Simulation summary

* the reaction CH2CN(CH2)CH2* → CH2CNCH2* + CH2* on Si-terminated NiSi2(111): optB88-vdW//rev-vdW-DF2 (remark: not checked against measurements) reaction energy at infinite separation of the adsorbed species 0.64 eV
* dissociation of MoO(NH)(OH)Cl2* into MoO(NH)Cl2* and OH* on Mo/N-terminated β-Mo2N(001): RPBE//rev-vdW-DF2 (remark: this method puts whole depositions too far uphill) reaction energy at infinite separation of the adsorbed species -0.14 eV
* the reaction MoF6* + B* → MoF5* + BF* on Mo(111): RPBE//rev-vdW-DF2 (remark: this method puts whole depositions too far uphill) reaction energy at infinite separation of the adsorbed species -1.47 eV
* cyclo[C(CC)CCCCHCH](ads) → CCHCHC(CC)CC(ads) on Ru(10-11): r2SCAN+rVV10//rev-vdW-DF2 (remark: not checked against measurements) reaction energy at infinite separation of the adsorbed species -0.90 eV
* reaction AlCpI2* → AlI2* + (Cp)* on Al/Ir-terminated IrAl(110): rev-vdW-DF2 (remark: this method puts whole depositions too far uphill) reaction energy at infinite separation of the adsorbed species 0.28 eV
* reaction Hacac* → acac* + H* on Al/Co-terminated CoAl(110), Hacac: acetylacetone (enol), acac: acetylacetonate: r2SCAN+rVV10//rev-vdW-DF2 (remark: not checked against measurements; the slab's lower magnetic state isn't used) reaction energy at infinite separation of the adsorbed species -1.15 eV
* Langmuir–Hinshelwood step from Ir(acac)3* and O* to Ir(CH3C(O)CC(CH3)O)(acac)2* and OH* on Ir(211), acac: acetylacetonate: optB88-vdW//rev-vdW-DF2 (remark: this method puts whole depositions too far uphill) reaction energy at infinite separation of the adsorbed species -1.21 eV
* CH3NH* → CH2NH* + H* on the Sc/Si-terminated ScSi(010) surface (lattice constants c < a < b): RPBE//rev-vdW-DF2 (remark: not checked against measurements) reaction energy at infinite separation of the adsorbed species 0.72 eV
* BPSG (Si28B6P4O75 model, Si:B:P = 14:3:2), reaction B-O + NH3 → B-NH2 + H-O of one molecule with one B-O bond, lowest found in a search over such bonds: PBE0-D3(BJ) on r2SCAN+rVV10 geometries (remark: the same calculation in r2SCAN+rVV10 missed its lab check on reaction energies; the glass is a bond-switching model) energy of reaction from the separated gas molecule and glass, negative when energetically favored -0.75 eV
* reaction Mo((CH3)3CN)2(N(CH3)2)2* + H* → Mo((CH3)3CN)2(N(CH3)2)* + HN(CH3)2* on Si-terminated Mo3Si(110): rev-vdW-DF2 (remark: this method puts whole depositions too far uphill) reaction energy at infinite separation of the adsorbed species -0.98 eV
* splitting of chemisorbed or physisorbed CH3NH into CH3* + NH* on aluminum-terminated θ-CuAl2(001): optB88-vdW//rev-vdW-DF2 (remark: not checked against measurements) reaction energy at infinite separation of the adsorbed species -1.01 eV
* amorphous SiO2 surface bearing 4.1 OH groups per nm², reaction W(CO)6 → W(CO)5* + CO at a full inhibitor layer of (dimethylamino)trimethylsilane (bound by SiMe3(NMe2) + H* → SiC3H9* + C2H7N; 2.8 per nm²), 1.45 nm² cell: optB88-vdW//r2SCAN+rVV10 (remark: not checked against measurements; one patch of a glass that a learned potential made; the slab has a lower form) reaction energy with the products still adsorbed, referenced to the separated reactants 1.02 eV, ΔEr for non-interacting reactants going to non-interacting products 1.14 eV